Computed values

Formula & Symmetry & Case & Method & Remark & Result \\
\hline
beta-Si$_{3}$N$_{4}$ & - & point defect Mn$_{Si}$, net spin moment: 4 μB for charge -1, 5 μB for charge -2 & HSE06 hybrid DFT & - & (-/2-) CTL above the VBM 2.88 eV; (-/2-) CTL below the CBM 2.89 eV \\
Cu$_{2}$O & Pn$\bar{3}$m, No. 224 & point defect Zn$_{i}$ & r2SCAN with HSE06 band edges & a lower state may be missing; the guest may have taken a host atom's site; spin-orbit coupling matters here, and is left out & (2+/+) CTL above the VBM 0.65 eV; (2+/+) CTL below the CBM 1.38 eV \\
Sc_W point defect in suspended monolayer 2H-WS$_{2}$ & - & - & r2SCAN+rVV10 + spin-orbit coupling & such values missed their lab check & (+/0) CTL above the VBM -0.20 eV; (+/0) CTL below the CBM 1.91 eV; ε(+1/0) − E$_{vac}$ -5.92 eV; (0/-) CTL above the VBM 0.64 eV; (0/-) CTL below the CBM 1.07 eV; ε(0/-1) − E$_{vac}$ -5.08 eV \\
excess Bi atom in non-crystalline SiO$_{2}$ & - & averaged over the lowest-energy site in each cell & r2SCAN+rVV10 on r2SCAN geometries & not checked against measurements; a learned potential made the glass & (3+/2+) CTL above the VBM 0.55 eV; (2+/+) CTL above the VBM 1.61 eV; (+/0) CTL above the VBM 2.93 eV; (0/-) CTL above the VBM 5.40 eV \\
La_Mo point defect in suspended monolayer 2H-MoS$_{2}$ & - & - & rev-vdW-DF2 & such values missed their lab check & (+/0) CTL above the VBM -0.07 eV; (+/0) CTL below the CBM 1.80 eV; ε(+1/0) − E$_{vac}$ -6.23 eV; (0/-) CTL above the VBM 0.72 eV; (0/-) CTL below the CBM 1.01 eV; ε(0/-1) − E$_{vac}$ -5.44 eV \\
C-type Sc$_{2}$O$_{3}$ & - & point defect P$_{Sc}$, substitutional site 8a, coordination number 6 with O ligands, mean bond length at the site 2.12 Å & DD-RSH-CAM & the host's gap may be too wide & (2+/0) CTL above the VBM 4.33 eV; (2+/0) CTL below the CBM 2.95 eV \\
ZrO2 & Pca21 & S on O's site, on the 4a site with 3 Zr + 1 O neighbours at a mean 2.23 Å & r2SCAN with HSE06 band edges & an unsure finite-size correction; the host's gap may be too narrow & (4+/2+) CTL above the VBM 1.43 eV; (4+/2+) CTL below the CBM 4.07 eV \\
zinc-blende SiC & - & point defect Ti$_{C}$ & DD-RSH-CAM & less sure for a partly filled d or f shell; a charge may not be stable; this method missed its lab check & (3+/2+) CTL above the VBM 0.26 eV; (3+/2+) CTL below the CBM 2.18 eV \\
zinc-blende BP & - & point defect Zr$_{B}$ & G0W0@r2SCAN + r2SCAN relaxation energies & less sure for a partly filled d or f shell; not converged with the cell's size; not checked against measurements & (+/0) CTL above the VBM 1.78 eV \\
HfO$_{2}$ & Pca2$_{1}$, No. 29 & point defect Sc$_{Hf}$ & DD-RSH-CAM & less sure for a partly filled d or f shell; this method missed its lab check & (+/-) CTL above the VBM 1.71 eV; (+/-) CTL below the CBM 5.39 eV \\
sinoite (Si$_{2}$ON$_{2}$) & - & point defect Ge$_{Si}$ & DD-RSH-CAM & the host's gap may be too wide & (0/2-) CTL above the VBM 6.57 eV; (0/2-) CTL below the CBM 1.54 eV \\
Janus 2H WSSe monolayer (no substrate) with substitutional Cl_Se & - & - & rev-vdW-DF2 & such values missed their lab check & (+/0) CTL above the VBM 1.12 eV; (+/0) CTL below the CBM 0.62 eV; ε(+1/0) − E$_{vac}$ -4.52 eV; (0/-) CTL above the VBM 1.70 eV; (0/-) CTL below the CBM 0.04 eV; ε(0/-1) − E$_{vac}$ -3.94 eV \\